{"compound": "NiCu₄Al₅", "space_group": "P3m1, #156", "method": "PBEsol", "formation enthalpy [eV per atom]": -0.12}
{"compound": "Ti₅Pt₄NiGe₅", "space_group": "R3m, #160", "system": "pressure: 6 GPa", "method": "PBEsol", "hole effective mass m_h* harmonically averaged over directions [m0]": 0.824}